DFT results

niobium platinum sulfide (NbPt$_2$S$_6$) (C2/m, no. 12) by r²SCAN+rVV10 => lowest optical phonon frequency at Γ (imaginary shown as negative) -93.77 1/cm
Sr4S3Se (P4/mmm), at 0.5 GPa by PBEsol => lowest optical phonon frequency at Γ (imaginary shown as negative) 55.46 1/cm, relative permittivity ε$_r$ (electronic contribution, averaged over directions) 5.014, static refractive index n(0) averaged over directions 2.239, birefringence (n$_e$ − n$_o$) -0.004
Ag$_2$GeTe$_3$ (Imm2, no. 44) by PBEsol => lowest optical phonon frequency at Γ (imaginary shown as negative) 25.19 1/cm
Li$_2$RbPS$_4$ (I$\bar{4}$2m, no. 121) by PET-OMat-S (machine-learned potential) => lowest optical phonon frequency at Γ (imaginary shown as negative) 66.93 1/cm
Zn$_2$Al intermetallic (I4/mmm, no. 139) by vdW-DF3-opt2 => lowest optical phonon frequency at Γ (imaginary shown as negative) 105.5 1/cm
sodium lithium phosphide (NaLi$_2$P) (R3m, no. 160) by PET-OMat-S (machine-learned potential) => lowest optical phonon frequency at Γ (imaginary shown as negative) 108.6 1/cm, mean κ$_{lat}$ (T = 300 K) 2.386 W/m·K, κ$_{lat}$ ⊥ c at 300 K 2.745 W/m·K, κ$_L$,c(300 K) 1.667 W/m·K, mean κ$_{lat}$ of the monoisotopic crystal at T = 300 K 2.413 W/m·K
LiGaSeS (I2$_1$2$_1$2$_1$, no. 24), (001) biaxial strain, ε$_∥$ = +1.5%, ε$_⊥$ = 0 by CHGNet 0.3.0 (machine-learned potential) => lowest optical phonon frequency at Γ (imaginary shown as negative) 50.70 1/cm
VPtAl$_2$ intermetallic (P4/mmm, no. 123) by vdW-DF2 => lowest optical phonon frequency at Γ (imaginary shown as negative) 107.2 1/cm